Computed values

At the r2SCAN-D4//ωB97X-D3(BJ) level, the gas-phase ion-pair formation e⁻ + SnMe2(OMe) → SnMe2⁺ + OCH3⁻ + e⁻ (remark: not checked against measurements) shows a thermochemical threshold E_th(0 K) of 8.42 eV.
At the transition-state theory on r2SCAN+rVV10 level, the reaction N-H* + Hf(NO3)4 → N-Hf(NO3)3* + HNO3 at a full inhibitor layer of acetylacetone (enol) (bound by Hacac + NH2* → C5H7O2* + NH3; 3.4 per nm²) on amorphous Si3N4 with 4.3 NH2 and 4.3 NH per nm² (1.16 nm² cell, gas at 10 Pa) (remark: not checked against measurements; from a constrained structure, not a true saddle; its edge-sharing tetrahedra may be unusually reactive; one patch of a glass that a learned potential made; the slab has a lower form; with estimated vibrations) shows a log10 of the frequency factor for reaction of the adsorbed molecule in s⁻¹ at 250 °C of 13.1 and a log10 of the first-order rate constant for reaction of the adsorbed species, in s⁻¹, at 250 °C of -36.1.
According to r2SCAN+rVV10, the etch step (*Ge)(*Si)(*SiH)SiF + HF(g) + H2O(g) → (*Si)(*SiH)SiF2 + *GeH + H2O(g) (HF breaking the Si-Ge back bond, with H2O as the proton's relay; Ge in place of one of the site's Si neighbours) on Si(100)-(2×1) slab fully H-capped at the dimers, one H per dimer atom (cell area 1.18 nm²) (remark: the saddle covers only a later part of the step) has a silicon-fluorine distance in the transition-state geometry, for the bond that forms of 1.64 Å, an oxygen-hydrogen distance in the transition-state geometry, for the bond that forms of 0.98 Å, a germanium-hydrogen distance in the transition-state geometry, for the bond that forms of 1.91 Å, an interatomic F-H distance in the activated complex (bond cleaved by the reaction) of 1.69 Å, an interatomic O-H distance in the activated complex (bond cleaved by the reaction) of 1.15 Å and an interatomic Si-Ge distance in the activated complex (bond cleaved by the reaction) of 3.18 Å.
At the ωB97X-D3(BJ) level, gaseous IrO2F2⁺ (singlet, cation of: difluorodioxoiridium) shows a zero-point vibrational energy (ZPVE) of 0.306 eV, a lowest harmonic vibrational frequency of 161 1/cm and a highest harmonic frequency of 1131 1/cm.
According to DFT (r2SCAN), an H atom (neighbours In at 1.87 Å (which has 5 O), In at 2.09 Å (5 O); nearest O at 2.67 and 2.72 Å) at an O vacancy holding two H (charge +2; as one H on metal and a hydroxyl; the missing O was bonded to 3 In; nearest metals In at 2.0 Å, In at 2.3 Å, In at 2.6 Å, In at 2.9 Å and In at 3.3 Å) in In-Ga-Zn oxide (amorphous, 5:1:6 metal atomic ratio) (remark: such values missed their lab check, which had only other elements; a learned potential made the glass) has a ²H quadrupole coupling C_Q (eQV_zz/h) of 0.052 MHz and a quadrupolar asymmetry parameter η_Q of 0.15.
At the PBE0-D3(BJ)//ωB97X-D3(BJ) level, the gas-phase ion-pair formation e⁻ + SiF3(NH3) → SiF3⁻ + NH3⁺ + e⁻ (remark: not checked against measurements) shows a thermochemical threshold E_th(0 K) of 8.22 eV.
According to r2SCAN with semicore states, a Ga atom (bonded to 5 O at 1.89 to 2.02 Å) in amorphous In-Ga-O with In:Ga = 1:2 (sample 1, generated by quenching, no defect introduced) (remark: such values missed their lab check; a learned potential made the glass) has a ⁷¹Ga QCC (C_Q) of 18.5 MHz.
At the DFT (r2SCAN) level, Cu migration by the vacancy mechanism in Ta2AlC [P63/mmc] (on Al's site, paired with a vacancy of Al) (remark: not checked against measurements) shows an E_b(solute–vacancy), with E_b > 0 for attraction of -0.15 eV.
At the B2GP-PLYP-D3(BJ)//ωB97X-D3(BJ) level, the unimolecular decomposition of LaHCl2(g) to LaHCl(g) and Cl(g) (remark: not checked against measurements) shows a dissociation energy at 0 K of 5.29 eV.
At the r2SCAN+rVV10 level, the band of the Si-O stretch of OH bonded to Si (mixed with the motion of the slab's own bonds; the lower in wavenumber of 2 such; one mode per cell) at the reacting site after the step O-H* + HfCl4 → O-HfCl3* + HCl on α-cristobalite SiO2(101) with a single-silanol density of 4.9 nm⁻² (simulation cell of 1.6 nm²) (remark: such values missed their lab check in r2SCAN+rVV10; the product may have lower forms) shows a harmonic wavenumber of 928 1/cm and a vibrational wavenumber in the harmonic approximation with hydrogen exchanged for deuterium of 908 1/cm.
At the transition-state theory with Eckart tunneling on PBE0-D3(BJ)//ωB97X-D3(BJ) level, the gas-phase silylation NiCp2 + SiH4 → Ni(SiH3)Cp + CpH (remark: not checked against measurements) shows a log10 k_HPL at 100 °C (k in cm³/molecule/s) of -32.5, a log10 k_HPL at 200 °C (k in cm³/molecule/s) of -28.2, a log10 k_HPL at 300 °C (k in cm³/molecule/s) of -25.4 and a log10 k_HPL at 400 °C (k in cm³/molecule/s) of -23.3.
According to TASK on r2SCAN geometries, InAs (F-43m) with Sn replacing 1.56% of the In atoms (2.8×10²⁰ cm⁻³) (periodically arranged neutral impurities, cell dimensions from r2SCAN+rVV10 for the undoped crystal, no spin-orbit interaction) (remark: not checked against measurements) has a free-electron-to-donor ratio n/N_D of 1.
According to BEEF-vdW on rev-vdW-DF2 geometries, an ordered monolayer of the phosphonic acid C11H26NO3P (R-PO(OH)2 → RPO3H* + H*, R = 11-aminoundecyl, H* on a surface anion) on bare monoclinic HfO2(-111) (remark: not checked against measurements; a small difference, which magnifies errors; at one density or more, a proton has passed between the heads, so the equation gives their average form; at one density or more, protons moved, so the layer isn't quite the equation's product) has an energy change per molecule added on taking the packing density from 2.29 to 4.58 per nm² (negative if energy is released) of -1.5 eV.
At the hybrid DFT (HSE06) level, Hg replacing Ga (Hg_Ga) in wurtzite gallium(III) nitride (μ_tot(q = 0) = 1 μB, μ_tot(q = -1) = 0 μB) (remark: from an extrapolated curve; such barriers missed their lab check, and real ones can be far lower) shows an E_b,p (classical, CC diagram, q = -1 before capture) of 0.10 eV.
At the DFT (r2SCAN) level, interstitial H near the a-Al2O3/a-InGa3Zn2O8 interface (within amorphous InGa3Zn2O8, 1.3 Å off interface 2, attached to 1 O in charge state q = +1, to 1 Ga and 1 In in charge state q = -1) (remark: one site in one model; one charge is only metastable; the same calculation in HSE06 missed its lab check) shows an E_t − E_v (+1/0), a-InGa3Zn2O8 of 4.47 eV.
At the ωB97M-V/SMD//B3LYP-D4 level, the aqueous reaction H2O2 + [Si(OH)(BH3)(SiH3)2]⁻ → H2O + [Si(OH)(BH3)(SiH3)(OSiH3)]⁻ (undissociated molecules at 1 mol/L in pure water, no explicit solvent) (remark: checked against only a few measurements) shows a free-energy change ΔG from reactants to products at 25 °C of -522.6 kJ mol⁻¹ and an electronic energy of reaction of -539.8 kJ mol⁻¹.
According to B2GP-PLYP-D3(BJ)//ωB97X-D3(BJ), the gas-phase dissociative ionization e⁻ + ZrCl3(NEt2) → ZrCl2(NEt2) + Cl⁺ + 2 e⁻ (remark: not checked against measurements) has a thermochemical threshold E_th(0 K) of 17.99 eV.
According to ωB97M-V/C-PCM//B3LYP-D4, the wet-etch step in which aqueous OH⁻ breaks the Ge-Si bond of the SiGe cluster model GeH(OH)2-SiH3 (associative pathway, 3 additional explicit waters, etchant concentration 1 mol/L) (remark: this method missed its lab check) has a ΔG_PC relative to isolated reactants (T = 25 °C) of -25.4 kJ mol⁻¹.
At the DD-RSH-CAM level, Cr replacing C (Cr_C) in beta-carborundum shows a d_NN(Cr–C) at q = +3 of 2.14 Å, a distance of the Cr atom from the lattice site, charge +3 of 1.34 Å, a d_NN(Cr–C) at q = +2 of 2.10 Å, a distance of the Cr atom from the lattice site, charge +2 of 1.38 Å, a d_NN(Cr–C) at q = +1 of 2.12 Å and a distance of the Cr atom from the lattice site, charge +1 of 1.37 Å.
At the PBEsol + Boltzmann transport with a constant mean free path level, SrIrIn4 [Pmma] (r2SCAN-relaxed structure, b < c < a) (remark: the same calculation in r2SCAN missed its lab check) shows a Hall carrier concentration n_H at 295 K (from the magnitude of the mean R_H) of 0.711 ×10²² cm⁻³ and a carrier Hall mobility normalised to a mean free path of 1 nm at 295 K of 3.03 cm² V⁻¹ s⁻¹.
According to PBEsol on HSE06 geometries, interstitial H next to interstitial H in HfSiO4 [I41/amd] (charge -1, spin 1/2, about C2 symmetry, nucleus: Si with 2 H at 1.58 Å and 4 O at 1.70 to 1.74 Å, 1.58 Å from the atom with the most spin) (remark: this charge is never the stable one) has a spin density integrated over the atom's Voronoi cell of 0.060 electrons.
According to DFT (r2SCAN), F_i defect in amorphous In-Ga-Zn oxide, cation ratio In:Ga:Zn = 1:3:6 (site where it relaxes to a fluoride ion in the -1 charge state, F coordinated to Ga (1.99 Å) and Zn (2.18 Å), Fermi level at the CBM, relative to ½F2) (remark: a learned potential made the glass; not checked against measurements; one site in one model) has an energy of formation for charge state -1 of -3.52 eV.
At the r2SCAN+rVV10 level, Ru(EtCp)2 adsorbed on Ru(0001), with a quarter layer of O in hcp hollows (2×2) (0.99 intact molecules per nm²) shows an E_def(surface) of 0.04 eV, an adsorbate contribution to the deformation energy of 0.55 eV, an interaction energy of the deformed adsorbate and surface of -2.01 eV and a nonlocal dispersion contribution to the adsorption energy of -1.02 eV.
At the HISS level, interstitial H near the a-HfO2/a-InGaZnO4 interface (d = 1.9 Å from interface 1 into a-InGaZnO4, bonding: 1 O (q = +1), 1 O (q = -1)) (remark: one site in one model; the H stays a proton, with its electrons on the stack's own atoms; a charge may be bound only by the small cell; its depth differs with its charge; the same calculation in HSE06 missed its lab check) shows a Hubbard U of the defect level, U_eff, with q = 0 as the middle charge state of -0.93 eV.